First-principles data

At the optPBE-vdW level, the (101) surface of Hf3Zn2 (P4/mmm) (6.3 Å film) shows a density of states N(E) averaged over approximately EF ± 0.2 eV of 1.117 states/eV per atom.

According to SCAN, V3Se (Pm-3n) (remark: doubtful: it includes the strain energy of another functional's geometry) has a ΔEf of -0.28 eV/atom.

At the r²SCAN+D3(BJ)-ATM level, ordered GaAs0.8Sb0.2 (I-4) shows a harmonic average of the effective mass of holes over crystal directions of 0.103 mₑ.

At the hybrid DFT (HSE06) level, neutral Ni_Ge (next to 3 Ge, 2 Ni, 1 Pt and 3 Zr) in Zr2PtNiGe4 (Pm) (pure-element reservoirs, 32-atom supercell) (remark: doubtful: it includes the strain energy of another functional's geometry) shows an E_f of 0.69 eV.

According to DFT (r2SCAN), the (11-20) face of Ba3Au (R-3m) (t_film = 11.5 Å) has a work function φ of 2.38 eV.

At the r²SCAN+rVV10 level, a sheet of NbWTe4 (Cm) (number of layers: 2) shows a density of states N(E) averaged over approximately EF ± 0.2 eV of 0.496 states/eV per atom.

At the HSE12s level, the (010) face of TiAlNb2C4 (C2/m) (t_film = 7.7 Å) (remark: doubtful: it includes the strain energy of another functional's geometry) shows a surface formation energy of 3.57 J/m².

At the r²SCAN+D3(BJ) level, a sheet of Sb3AsS6 (P21/m) (number of layers: 2) shows an IP of 5.41 eV.

At the DFT (r2SCAN) level, Zn substituting for In (12-fold site) in NiIn4 (R-3m) (1 in 28) (remark: doubtful) shows a unit cell dimension a of 7.009 Å, a cell parameter along the c axis of 8.553 Å, an average of the 12 shortest interatomic distances from the doping site of 3.427 Å and a lattice volume change on a per-atom basis of -0.504 %.

At the CHGNet 0.3.0 (machine-learned potential) level, orthorhombic EuCoO3 shows an atomic volume of 11.4 A^3/atom.

According to rVV10, La4Zn3Ga (R-3m) has a density of states N(E) averaged over approximately EF ± 0.4 eV of 0.956 states/eV per atom.

At the DFT (LDA) level, Ir3NiB3 (R-3) shows a density of states N(E) averaged over approximately EF ± 0.4 eV of 0.367 states/eV per atom.

According to SevenNet-0 (machine-learned potential), the (110) surface of full-Heusler HfNi2Sn (Fm-3m) (6.6 Å film) has a surface formation energy of 0.94 J/m².

At the DFT (PBEsol) level, the (11-20) face of ZrFeSb (P63mc) (t_film = 8.6 Å) (remark: doubtful) shows a mean NN distance of 2.562 Å, a film thickness (nucleus to nucleus) of 6.818 Å and a shortest interatomic distance of 2.492 Å.

At the DFT (PBEsol) level, a neutral As vacancy (site 2 of 2) in In2AsSb (P1) (32-atom cell) shows a computed energy separation between the highest filled and lowest empty states of 0.000 eV.

According to hybrid DFT (HSE06), neutral As_Ga (next to 4 Sb) in In5Ga2AsSb6 (P1) (28-atom supercell) has a computed energy separation between the highest filled and lowest empty states of 0.000 eV.

At the BEEF-vdW level, neutral N_i in MgHf3Pd4 (P4/mmm) (pure-element reservoirs, 32-atom supercell) (remark: doubtful: it includes the strain energy of another functional's geometry) shows an E_f of -1.30 eV.

According to DFT (r2SCAN), TcPdO4 (P21/c) has a unit cell dimension a of 5.565 Å, a cell parameter along the b axis of 4.545 Å, a cell parameter along the c axis of 5.604 Å, a theoretical density of 6.811 g/cm^3, a mean NN distance of 1.919 Å and a lattice angle β of the conventional cell of 112.6 degrees.

According to DFT (r2SCAN), Tl2CrFCl3 (Immm) has a largest atomic spin magnetic moment of 3.273 Bohr magnetons, a density of states N(E) averaged over approximately EF ± 0.4 eV of 0.116 states/eV per atom and a degree of spin polarisation around EF of 96.91 %.

At the DFT (PBEsol) level, Si8Ge3C3Sn2 (Pm) shows an atomic volume of 17.8 A^3/atom.

At the DFT (r2SCAN) level, TiZn2Al5 (P-1) shows an atomic volume of 15.8 A^3/atom.

According to hybrid DFT (HSE06), the (001) face of NaAg2Cl3 (I4/mmm) (t_film = 16.4 Å) has an electron affinity of 3.70 eV.

At the PBEsol+DMFT level, Ti substituting for V in VWTaC3 (P3m1) (1 in 4) shows a largest screened d-shell local moment in the paramagnetic phase of 0.232 Bohr magnetons and a max. instantaneous d moment of 1.774 Bohr magnetons.

At the MS-B86bl level, the (11-20) face of ZrNb3CN3 (P3m1) (t_film = 7.6 Å) shows a density of states N(E) averaged over approximately EF ± 0.2 eV of 0.589 states/eV per atom.

At the WC level, Cs2KCr3Te6 (C2/m) shows a largest atomic spin magnetic moment of 2.945 Bohr magnetons.

According to AM05, Sn2SiN4 (Imma) has an electron effective mass of 0.17 mₑ.

According to DFT (r2SCAN), a neutral Ni vacancy (next to 7 Cu, 1 Ni and 4 Pt) in Pt4Ni3Cu9 (Amm2) (32-atom cell, from the pure elements) has an E_f of 1.06 eV.

At the hybrid DFT (HSE06) level, neutral V_O (site 2 of 2) in La2NiGaO6 (C2/m) (40-atom supercell) (remark: doubtful) shows a net μ_spin per cell of 4 Bohr magnetons.

According to DFT (r2SCAN), Mo substituting for Nb (site 3 of 4) in Nb4IrPd3Si4 (Pm) (1 in 8) has a density of states N(E) averaged over approximately EF ± 0.4 eV of 0.493 states/eV per atom.

According to hybrid DFT (HSE06), Mg4ZnSTe3Se (P1) has a ΔEf of -1.08 eV/atom.

According to rev-vdW-DF2, L12 CrNi3 (Pm-3m) has a magnetization M of 0.53 μB per atom.

At the DFT (LDA) level, the (110) face of VNi2Ga (Fm-3m) (t_film = 6.1 Å) shows a work function φ of 4.58 eV.